DFT results

Task: estimate the PBE0-D3(BJ) result for the gas-phase reaction In(vinyl)3 → InH(vinyl)2 + C2H2.
Answer: transition-state imaginary wavenumber (magnitude) 872 cm-1, transition-state C-H bond length (bond being broken) 1.788 angstrom, transition-state In-C bond length (bond being broken) 2.389 angstrom and In···H separation in the TS structure for the nascent bond 1.841 angstrom

Q: What does LAK + Landauer transport give for the Σ13 (320)[001] symmetric tilt grain boundary in bcc W (remark: the same calculation in r2SCAN missed its lab check)?
A: The resistance-area product is 1.52 fΩ m², the average electron reflection coefficient is 52.5 % and the areal Landauer conductance is 0.3449 ×10¹⁵ S/m².

Task: estimate the PBEsol + non-self-consistent spin-orbit coupling on rescaled r2SCAN geometries result for a free-standing 0.98 nm diameter [100] nanowire of Rh (Fm-3m) (21 atoms per repeat, 300 K, current along the wire) (remark: not checked against measurements; functionals differ widely on its moments).
Answer: ballistic Landauer conductance 8.48 G₀, area-normalized ballistic conductance 0.876 ×10¹⁵ S/m², ballistic conductance per unit area normalised by its bulk value 0.373 and conductivity ratio σ/σ_bulk assuming equal, constant relaxation times 0.124

Task: estimate the RPBE on rescaled r2SCAN geometries result for the C_i-O_i defect pair in CuAl2 (I4/mcm) (θ-phase supercell with 96 sites, d(C–O) = 4.82 Å, no host neighbors in common, C–Al CN = 4, O–Al CN = 4) (remark: not checked against measurements; may not be converged with the k-mesh).
Answer: binding energy (positive for attraction) 0.001 eV

Task: estimate the r2SCAN+rVV10 result for the etch step (*Si)2(*SiCl)SnCl + HCl(g) → (*Si)2SnCl2 + *SiHCl (HCl breaking the Sn-Si dimer bond; Sn in place of the reacting Si atom) on Si(100)-(2×1), with one Cl on each dimer atom (1.18 nm² cell) (remark: not checked against measurements).
Answer: binding energy of the reactant to the surface (negative if bound) -0.20 eV and relative energy of the product (separated reactants = 0) 0.10 eV

Task: estimate the r2SCAN+rVV10 result for single Fe atom on free-standing monolayer 1H-MoTe2 with a single Mo vacancy (adatom binding site, substrate supercell of 62 atoms).
Answer: top filled electronic level, measured from the vacuum level on the side where the atom sits -4.75 eV and E_LUMO vs. vacuum level on the side with the atom -4.35 eV

Q: What does r2SCAN-D4//ωB97X-D3(BJ) give for the gas-phase dissociative electron attachment e⁻ + AlMe(OMe)2 → AlMe(OMe)⁻ + OCH3 (remark: not checked against measurements)?
A: The E_th (thermochemical, 0 K) is 3.69 eV.

Task: estimate the rev-vdW-DF2 result for TiCl4 on an initially clean (110) surface of RuO2 (non-dissociative adsorption, θ = 0.85 nm⁻²) (remark: at best metastable, as a reacted form is lower in r2SCAN+rVV10).
Answer: shortest bond from adsorbate Cl to surface Ru 2.52 angstrom